Calculated properties

RPBE predicts that interstitial C at the coincidence interface of C54 TiSi2(001) with bcc Ta(110) (one impurity atom per 1.18 nm², supercell of 6:15 surface unit cells, 10.7° in-plane rotation, 1.6% and 0.2% strain applied to tantalum, indexed with a < b < c) (remark: the same calculation in r2SCAN missed its lab check; an idealized interface, with no sites tried inside the Ta; on the faces it's nearly two separate defects; the conductor would break within itself first) has a change in Griffith work of interfacial separation per solute atom (Rice-Wang, negative if embrittling), solute on the TiSi2 fracture surface of 0.84 eV.
r²SCAN gives zirconium at the Σ7 (111) twist boundary in face-centered cubic copper (solute concentration at the boundary of 1 atom/1.16 nm²) (remark: only its sign was checked against measurements) a change in Griffith work of interfacial separation per solute atom (Rice-Wang, negative if embrittling), solute at the energetically preferred site on either fracture surface of 0.21 eV and a ΔW_sep (solute at its lowest-energy fracture-surface site) of 0.03 J/m².
r²SCAN gives interfacial Cr in the Ru(0001)/Ti-TiN(111) coincidence interface (Ti-terminated TiN) (area per solute 1.01 nm², supercell with 16:13 surface cells, rotation angle 13.9°, in-plane strains in TiN of 0.3% and 0.3%) (remark: this method missed its lab check; an idealized interface, with no sites tried inside the TiN; the conductor would break within itself first) an effect of solute on work of separation, per solute atom, Rice-Wang (positive = cohesion-enhancing, negative = embrittling), Ru-side fracture surface carrying the solute of -0.33 eV and a ΔW_sep per unit area, solute staying with the Ru slab on separation of -0.05 J/m².
GGA-PBEsol gives interstitial N at the (211) twin boundary in C11b MoSi2 (one solute atom per 0.85 nm²) (remark: not checked against measurements) a change in Griffith work of interfacial separation per solute atom (Rice-Wang, negative if embrittling), solute kept at the site where cleavage finds it of -1.42 eV.
RPBE predicts that P substituting for Ti at the coincidence interface of C54 TiSi2(001) with Ru(0001) (one impurity atom per 0.79 nm², supercell of 1:3 surface unit cells, 29.9° in-plane rotation, 2% and 1.4% strain applied to ruthenium, indexed with a < b < c) (remark: the same calculation in r2SCAN missed its lab check; an idealized interface, with no sites tried inside the Ru; the conductor would break within itself first) has an effect of solute on work of separation, per solute atom, Rice-Wang (positive = cohesion-enhancing, negative = embrittling), Ru-side fracture surface carrying the solute of -3.02 eV.
GGA-PBEsol predicts that S segregated to the coincidence interface between Ir(111) and N-terminated wurtzite AlN(000-1) (area per solute 0.77 nm², supercell with 4:3 surface cells, rotation angle 30°, in-plane strains in AlN of 1% and 1%) (remark: the same calculation in r2SCAN missed its lab check; an idealized interface, with no sites tried inside the AlN; the fracture surfaces are metastable; includes a transfer of charge that parted faces wouldn't have) has a change in Griffith work of interfacial separation per solute atom (Rice-Wang, negative if embrittling), solute on the AlN fracture surface of -2.19 eV.
RPBE gives Cl-for-Ni substitution at the NiAl(110)‖w-AlN(000-1) (N-terminated) coincidence interface (area per solute 0.93 nm², supercell with 8:11 surface cells, rotation angle 12.4°, in-plane strains in AlN of 3.7% and -2.7%) (remark: the same calculation in r2SCAN missed its lab check; an idealized interface, with no sites tried inside the AlN; a lower, rearranged form isn't counted; the conductor would break within itself first) a change in Griffith work of interfacial separation per solute atom (Rice-Wang, negative if embrittling), solute on the NiAl fracture surface of -1.96 eV.
GGA-PBEsol gives O at the Cu(111)/Mo(110) coincidence interface (solute coverage 1 atom per 1.11 nm², 10:8 coincidence cell, 5.3° rotation, Mo strained 0.3% and -1.7%) (remark: the same calculation in r2SCAN missed its lab check; an idealized interface, with no sites tried inside the Mo; the conductor would break within itself first) an effect of solute on work of separation, per solute atom, Rice-Wang (positive = cohesion-enhancing, negative = embrittling), Mo-side fracture surface carrying the solute of -2.80 eV.
GGA-PBEsol gives Ta substituting for Cu at the coincidence interface of Al-terminated θ-CuAl2(001) with O-terminated α-quartz SiO2(0001) (one solute atom per 1.08 nm², matched at 3:5 surface cells, rotated by 15°, SiO2 strained by 3.5% and -0.4%) (remark: the same calculation in r2SCAN missed its lab check; an idealized interface, with no sites tried inside the SiO2; the partner has distorted; may depend strongly on the coverage; the conductor would break within itself first; the fracture surfaces are metastable; the bare oxygen-rich face may have a lower form) a change in Griffith work of interfacial separation per solute atom (Rice-Wang, negative if embrittling), solute on the CuAl2 fracture surface of 0.31 eV.
r²SCAN gives Ir (fcc) sigma-3 (111)[1-10] symmetric tilt grain boundary containing Mn (solute concentration at the boundary of 1 atom/0.77 nm²) (remark: only its sign was checked against measurements) a change in Griffith work of interfacial separation per solute atom (Rice-Wang, negative if embrittling), solute kept at the site where cleavage finds it of -0.07 eV and a change in work of separation per unit area (solute left in its as-cleaved position) of -0.01 J/m².
RPBE gives substitutional S on a Si site at the C54 TiSi2(001)/N-terminated TiN(111) coincidence interface (interfacial area of 1.38 nm² per solute, 7:19 surface-cell matching, rotated 4.2°, strains of -3.1% and -3.6% applied to TiN, a the shortest and c the longest lattice axis) (remark: the same calculation in r2SCAN missed its lab check; an idealized interface, with no sites tried inside the TiN; may depend strongly on the coverage; the host has moments that may be an artifact; the conductor would break within itself first; the fracture surfaces are metastable) a change in Griffith work of interfacial separation per solute atom (Rice-Wang, negative if embrittling), solute on the TiSi2 fracture surface of -2.17 eV.
GGA-PBEsol predicts that Bi at the Σ9 (221)[1-10] symmetric tilt grain boundary in bcc Mo (one solute atom per 0.89 nm²) (remark: only its sign in r2SCAN was checked against measurements) has a change in Griffith work of interfacial separation per solute atom (Rice-Wang, negative if embrittling), solute kept at the site where cleavage finds it of -1.91 eV.
r²SCAN predicts that Zn substituting for Ni at the Σ9 (221)[1-10] symmetric tilt grain boundary in CsCl-type NiAl (one solute atom per 0.74 nm²) (remark: not checked against measurements; the cut leaves faces that lie above the crystal's plain ones) has a change in Griffith work of interfacial separation per solute atom (Rice-Wang, negative if embrittling), solute at the energetically preferred site on either fracture surface of -0.86 eV, a ΔW_sep (solute at its lowest-energy fracture-surface site) of -0.19 J/m² and a ΔE_seg,surf vs substitutional site in bulk NiAl, most stable site on either fracture surface, negative if bound of -1.67 eV.
r²SCAN predicts that interfacial Ta in the Rh(111)/SiO2(0001) coincidence interface (crystalline SiO2, α-quartz structure, O-terminated) (area per solute 0.81 nm², supercell with 13:4 surface cells, rotation angle 13.9°, in-plane strains in SiO2 of -1.5% and -1.5%) (remark: this method missed its lab check; an idealized interface, with no sites tried inside the SiO2; may depend strongly on the coverage; the host has moments that may be an artifact; the fracture surfaces are metastable; the bare oxygen-rich face may have a lower form) has an effect of solute on work of separation, per solute atom, Rice-Wang (positive = cohesion-enhancing, negative = embrittling), Rh-side fracture surface carrying the solute of 2.32 eV and a ΔW_sep per unit area, solute staying with the Rh slab on separation of 0.46 J/m².
RPBE predicts that Ti replacing Al at the coincidence interface between Al3Sc(111) and Ru(0001) (solute coverage 1 atom per 0.87 nm², 3:13 coincidence cell, 16.1° rotation, Ru strained 2.7% and 2.7%) (remark: the same calculation in r2SCAN missed its lab check; an idealized interface, with no sites tried inside the Ru; the conductor would break within itself first) has an effect of solute on work of separation, per solute atom, Rice-Wang (positive = cohesion-enhancing, negative = embrittling), Ru-side fracture surface carrying the solute of 0.26 eV.
RPBE predicts that W substituting for Co at the coincidence interface of Si-terminated CoSi2(111) with Ta-terminated WC-type TaN(0001) (area per solute 0.86 nm², supercell with 7:12 surface cells, rotation angle 10.9°, in-plane strains in TaN of -2.2% and -2.2%) (remark: the same calculation in r2SCAN missed its lab check; an idealized interface, with no sites tried inside the TaN; the conductor would break within itself first) has a change in Griffith work of interfacial separation per solute atom (Rice-Wang, negative if embrittling), solute on the TaN fracture surface of 2.51 eV.
r²SCAN predicts that S segregant at the Ta-terminated Mo(110)/WC-type TaN(0001) coincidence interface (area per solute 1.05 nm², supercell with 15:14 surface cells, rotation angle 0.4°, in-plane strains in TaN of 1.4% and -0.7%) (remark: this method missed its lab check; an idealized interface, with no sites tried inside the TaN; the host has moments that may be an artifact) has an effect of solute on work of separation, per solute atom, Rice-Wang (positive = cohesion-enhancing, negative = embrittling), Mo-side fracture surface carrying the solute of -3.89 eV and a ΔW_sep per unit area, solute staying with the Mo slab on separation of -0.59 J/m².
r²SCAN predicts that Al_Si at the CoSi2(111)/Ru(0001) coincidence interface (Si-terminated CoSi2) (solute coverage 1 atom per 0.86 nm², 7:13 coincidence cell, 5.2° rotation, Ru strained 2% and 2%) (remark: this method missed its lab check; an idealized interface, with no sites tried inside the Ru; the conductor would break within itself first) has an effect of solute on work of separation, per solute atom, Rice-Wang (positive = cohesion-enhancing, negative = embrittling), Ru-side fracture surface carrying the solute of 1.49 eV and a ΔW_sep per unit area, solute staying with the Ru slab on separation of 0.28 J/m².
RPBE gives interstitial O at the coincidence interface of Al-terminated θ-CuAl2(001) with N-terminated WC-type TaN(0001) (one solute atom per 1.08 nm², matched at 3:15 surface cells, rotated by 15°, TaN strained by 0.1% and -3.7%) (remark: the same calculation in r2SCAN missed its lab check; an idealized interface, with no sites tried inside the TaN; the fracture surfaces are metastable; the conductor would break within itself first) a change in Griffith work of interfacial separation per solute atom (Rice-Wang, negative if embrittling), solute on the CuAl2 fracture surface of -0.09 eV.
RPBE gives Se at the Cu(111)/Ru(0001) coincidence interface (solute coverage 1 atom per 0.72 nm², 13:12 coincidence cell, 16.1° rotation, Ru strained -2.7% and -2.7%) (remark: the same calculation in r2SCAN missed its lab check; an idealized interface, with no sites tried inside the Ru; the conductor would break within itself first) an effect of solute on work of separation, per solute atom, Rice-Wang (positive = cohesion-enhancing, negative = embrittling), Ru-side fracture surface carrying the solute of -2.65 eV.
GGA-PBEsol gives interstitial C at the (112)[1-10] symmetric tilt grain boundary in C11b WSi2 (one solute atom per 0.82 nm²) (remark: not checked against measurements) a change in Griffith work of interfacial separation per solute atom (Rice-Wang, negative if embrittling), solute at the energetically preferred site on either fracture surface of -1.33 eV.
RPBE predicts that Fe at the coincidence interface of Mo(001) with TiN(001) (one solute atom per 0.79 nm², matched at 8:9 surface cells, rotated by 45°, TiN strained by -0.7% and -0.7%) (remark: the same calculation in r2SCAN missed its lab check; an idealized interface, with no sites tried inside the TiN) has a change in Griffith work of interfacial separation per solute atom (Rice-Wang, negative if embrittling), solute on the TiN fracture surface of 3.61 eV.
r2SCAN+rVV10 gives Ti at the coincidence interface of Cu(111) with two sheets of 2H-MoS2 (area per solute 1.04 nm², supercell with 19:12 surface cells, rotation angle 6.6°, in-plane strains in MoS2 of -0.2% and -0.2%) (remark: the same calculation in r2SCAN missed its lab check; an idealized interface, with no sites tried inside the MoS2) an effect of solute on work of separation, per solute atom, Rice-Wang (positive = cohesion-enhancing, negative = embrittling), Cu-side fracture surface carrying the solute of 0.49 eV and a ΔW_sep per unit area, solute staying with the Cu slab on separation of 0.08 J/m².
r²SCAN predicts that Cl substituting for Ni at the coincidence interface of Si-terminated NiSi2(111) with Ta-terminated WC-type TaN(0001) (area per solute 0.88 nm², supercell with 7:12 surface cells, rotation angle 10.9°, in-plane strains in TaN of -1% and -1%) (remark: this method missed its lab check; an idealized interface, with no sites tried inside the TaN; the host has moments that may be an artifact; the conductor would break within itself first) has a change in Griffith work of interfacial separation per solute atom (Rice-Wang, negative if embrittling), solute on the NiSi2 fracture surface of -2.95 eV and a change in interfacial work of separation ΔW_sep per area, solute on the NiSi2 side after fracture of -0.54 J/m².